Calculations on TiYO3 [Pm-3m] (fixed YAlO3 cell) with LDA (VWN) yield a density of states within about 0.2 eV of the Fermi energy of 0.300 states/eV per atom.